According to PET-OMat-S (machine-learned potential), As2CoMnSb2 (Pm) (8 GPa) has a volume of 17.0 Å³ per atom.